DFT results

Formula	Space group	Case	Method	Remark	Result
CCN(ads) → CN(ads) + C(ads) on Al-terminated Al3Ti(110)	-	-	RPBE//rev-vdW-DF2	not checked against measurements	reaction energy (each species adsorbed separately) 1.38 eV
reaction Ti(N(CH3)2)(Cp)* → Ti(Cp)* + N(CH3)2* on Al-terminated γ-TiAl(110)	-	-	rev-vdW-DF2	-	Ti-N distance in the transition state (breaking bond) 3.11 Å; magnitude of the transition state's imaginary frequency (rigid slab) 168 cm-1; net Bader charge on the adsorbate in the transition state -0.38 e; zero-point correction to the forward barrier -0.04 eV
H_i near the pseudomorphic Si0.75Ge0.25/Si(001) interface	-	1.3 Å into the Si from interface 1, bonded to 2 Si at charge +1, bonded to 1 Si at charge -1	HSE06	one site in one model; this method missed its lab check	transition level above valence band of Si0.75Ge0.25 (+1/-1) 0.52 eV; transition level below conduction band of Si0.75Ge0.25 (+1/-1) 0.39 eV; transition level above valence band of Si (+1/-1) 0.78 eV; transition level below conduction band of Si (+1/-1) 0.34 eV
amorphous InGaZnO4	-	O atom (neighbours Ga at 1.86 Å (which has 4 O), Zn at 1.98 Å (4 O), Zn at 2.24 Å (4 O), In at 2.25 Å (5 O); 2.43 Å from the defect) at an O vacancy (charge +2; the missing O was bonded to 2 In, 1 Ga and 1 Zn; nearest metals Ga at 2.1 Å, In at 2.4 Å, Zn at 2.6 Å, In at 2.8 Å and Zn at 3.2 Å)	LAK on r²SCAN geometries	such values missed their lab check; a learned potential made the glass; includes a lasting rearrangement of the glass	quadrupole coupling C_Q of ¹⁷O 2.48 MHz; field-gradient asymmetry η 0.65
bare W(110) slab	-	reaction SiMe2(nOct)(NMe2) → SiMe2(nOct)* + NMe2* (SiMe2(nOct)(NMe2) = (dimethylamino)dimethyl(octyl)silane), 1.48 nm² cell	optB88-vdW//r²SCAN+rVV10	r2SCAN+rVV10 missed its lab check on barriers; a lower path may exist; crowded by its periodic images	activation barrier (from the adsorbed state) 0.96 eV; transition-state energy (relative to the separated reactants) -1.10 eV
Cl-terminated Si(100)-(2×1), one Cl per dimer atom	-	etch step (*Si)2(*SiCl)SiCl + Cl(g) → (*Si)2SiCl2 + *SiCl• (Cl• breaking the Si-Si dimer bond), 1.18 nm² cell	rev-vdW-DF2//r²SCAN+rVV10	not checked against measurements; without the halogen atom's spin-orbit coupling	adsorption energy before reaction (negative if bound) -0.41 eV; reaction energy (from the separated reactants to the product) -1.57 eV
Si dangling-bond defect of the N_2O≡Si type near the interface of Si2N2O on Si(001)	-	3.4 Å into the amorphous Si2N2O from interface 2, total charge +1, reaction: Si-H + H on an anion → bare Si + H2	r2SCAN	one path at one site in one model; the bonds that change differ from those named; the reactants have a lower arrangement; only H's modes are counted, with one too many at the saddle; not checked against measurements	zero-point correction to the forward barrier (with hydrogen) -0.116 eV; zero-point correction to the forward barrier (with deuterium) -0.082 eV; zero-point correction to the reverse barrier (with hydrogen) 0.011 eV; zero-point correction to the reverse barrier (with deuterium) 0.008 eV; zero-point correction to the reaction energy (with hydrogen) -0.127 eV; zero-point correction to the reaction energy (with deuterium) -0.090 eV
Mo	Im-3m	Al-C pair (Al on Mo's site and interstitial C), 108-site supercell, 1.90 Å apart, sharing 4 host neighbours, C beside 5 Mo	r2SCAN	not checked against measurements; the interaction reaches far, so further shells and periodic images may matter	binding energy (positive if they attract) 0.456 eV